Simulation summary

We ran DFT-r2SCAN on an In atom (with a share of the trapped electrons; neighbours O at 2.12, 2.18, 2.26 and 2.31 Å; nearest metal In at 2.84 Å; 2.08 Å from the defect) at an O vacancy (charge 0; the missing O was bonded to 2 In, 1 Ga and 1 Zn; nearest metals In at 2.0 Å, In at 2.1 Å, Ga at 2.4 Å, Zn at 2.4 Å and In at 3.2 Å) in InGaZnO$_{4}$ in the amorphous state (remark: such values missed their lab check, which had only other elements; a learned potential made the glass) and found that its quadrupole coupling C_Q of ¹¹⁵In is -298 MHz and its field-gradient asymmetry η is 0.82.
When the gas-phase dissociation TiF4(PMe3)⁻ → TiF3(PMe3)⁻ + F is calculated with ωB97M-V//ωB97X-D3(BJ) (remark: not checked against measurements), the dissociation energy at 0 K is 6.24 eV.
When the gas-phase reaction CoCl2(NHMe2) → CoCl2 + HNMe2 is calculated with a collision-limit estimate on ωB97M(2)//PBE0-D3(BJ) (remark: not checked against measurements), the log10 of an upper bound on the high-pressure rate constant in s⁻¹ (200 °C) is 3.4, the log10 of an upper bound on the high-pressure rate constant in s⁻¹ (300 °C) is 5.8 and the log10 of an upper bound on the high-pressure rate constant in s⁻¹ (400 °C) is 7.5.
We ran r2SCAN+rVV10//rev-vdW-DF2 on Ru(10$\bar{1}$5) with adsorbed CCCHCCHCC (remark: the same calculation in rev-vdW-DF2 missed its lab check) and found that its formation energy (against CH4(g) and H2(g)) is 8.06 eV.
We ran detailed balance with unit sticking on r2SCAN+rVV10//rev-vdW-DF2 on SiF$_{2}$ on the Si-terminated (111) surface of C54-phase TiSi$_{2}$ (remark: the same calculation in rev-vdW-DF2 missed its lab check on binding energies) and found that its log10 of the desorption rate constant in s⁻¹ (200 °C) is -3.9, its log10 of the desorption rate constant in s⁻¹ (300 °C) is -0.4 and its log10 of the desorption rate constant in s⁻¹ (400 °C) is 2.0.
When the reaction TaH2(Cp)* → TaH2* + (Cp)* on Si-terminated TaSi2(10-12) is calculated with optB88-vdW//rev-vdW-DF2 (remark: the same calculation in rev-vdW-DF2 missed its lab check; the surface itself rearranges; the path may rise further; the barrier may be far too high, as the path may not begin at the reactant's lowest pose; only an estimate, as no saddle converged), the activation barrier from the adsorbed reactant is 2.60 eV.
When O/α-Al$_{2}$O$_{3}$(0001) (bare surface) (surface coverage 0.73 /nm²) is calculated with RPA@PBEsol//r2SCAN+rVV10 (remark: not checked against measurements), the adsorption energy (negative if bound) is -1.72 eV.
We ran DFT-r2SCAN on Cr substituting for Cu at the unstable stacking fault for 1/2[1$\bar{1}$0] slip on (110) in copper (Cu) (space group Fm$\bar{3}$m, #225) and found that its Bader charge of Cr (on the site nearest the fault plane) is 0.74 e, its distance from Cr to its nearest atom (on the site nearest the fault plane) is 2.394 Å, its Bader charge of Cr (far from the fault) is 0.75 e, its distance from Cr to its nearest atom (far from the fault) is 2.564 Å and its relaxation volume (far from the fault) is 3.8 Å³.
When the gas-phase reaction RuCpEt(CO)2 + NH3 → RuCp(NH2)(CO)2 + C2H6 is calculated with ωB97M(2)//PBE0-D3(BJ) (remark: not checked against measurements), the reaction enthalpy at 298 K is 28.6 kJ/mol.
We ran ωB97M-V/SMD//B3LYP-D4 on the third intermediate in the aqueous cleavage of the Si-O bond of Si(OH)F2-OSiH3 (a cluster model of SiO2) by acid hydrolysis with H3O⁺ (3 further explicit waters, etchant at 1 mol/L, associative path; at this point: adduct) and found that its Si-O Wiberg bond order (bond to the leaving group) is 0.39, its intrinsic atomic orbital charge on the central Si is 1.99 e and its intrinsic atomic orbital charge on the leaving O is -0.83 e.
We ran scalar-relativistic ωB97M-V on an isolated neutral Li–K atom pair (lowest state found, referenced to the free atoms) (remark: not checked against measurements) and found that its interaction energy (0.25 Å apart) is 952.5 eV, its interaction energy (0.3 Å apart) is 656.5 eV, its interaction energy (0.35 Å apart) is 463.4 eV, its interaction energy (0.4 Å apart) is 334.6 eV, its interaction energy (0.45 Å apart) is 247.7 eV and its interaction energy (0.5 Å apart) is 188.1 eV.
We ran PBE0-D3(BJ) on gaseous Te(iPr)2 and found that its dipole moment is 1.64 D, its HOMO energy is -5.60 eV, its calculated HOMO-LUMO gap is 5.20 eV, its zero-point energy is 491.5 kJ/mol, its standard entropy at 298 K is 419 J/(mol K) and its harmonic wavenumber of the strongest infrared band is 3030 cm-1.
We ran DFT-HSE06 on a titanium substitutional on hafnium (Ti$_\text{Hf}$) in ordered Hf$_{0.5}$Zr$_{0.5}$O$_{2}$ (space group Pc, #7) (polar orthorhombic phase, Hf and Zr in alternate (001) planes, charge +2, spin 1, about C1 symmetry, nucleus: O with 2 Zr at 2.02 to 2.26 Å and 1 Hf at 2.12 Å, 2.68 Å from the atom with the most spin) (remark: a lower, rearranged state exists) and found that its net p spin on the atom (in its PAW sphere) is 0.049 electrons.
When La in place of Hf paired with a vacancy of O at the 180° domain wall on (010) in polar orthorhombic (Pca21) HfO2 (with the tetragonal pattern reversed and the polar layers in register, which is locally Pbca, charge +1, defect at (0, 0, 0) and (0.25, -0.25, 0.25) of the non-polar parent's cell, 3-fold O site, one defect per 53 Å² of wall) is calculated with r2SCAN on r2SCAN+rVV10 geometries (remark: not checked against measurements; the defect's form is only metastable; uncorrected for its images' field, which can attract the wall), the size of its energy difference between the two domains is 0.320 eV.
We ran B2GP-PLYP-D3(BJ)//ωB97X-D3(BJ) on gaseous SiClBr (name: bromochlorosilylene) and found that its vertical ionization energy is 9.74 eV and its adiabatic ionization energy is 9.31 eV.
We ran transition-state theory on r2SCAN+rVV10 on MoCl5 adsorbed on a full inhibitor layer of aniline (bound by aniline → aniline*; 1.8 per nm²), less one molecule per cell, on Pt(111) (clean surface) (1.67 nm² supercell) (remark: not checked against measurements; with estimated vibrations) and found that its Arrhenius activation energy of molecular desorption (400 °C) is 3.72 eV, its log10 of the prefactor of molecular desorption in s⁻¹ (400 °C) is 18.2, its log10 of the rate constant of molecular desorption in s⁻¹ (250 °C) is -17.7, its log10 of the rate constant of molecular desorption in s⁻¹ (400 °C) is -9.7 and its log10 of the rate constant of molecular desorption in s⁻¹ (550 °C) is -4.6.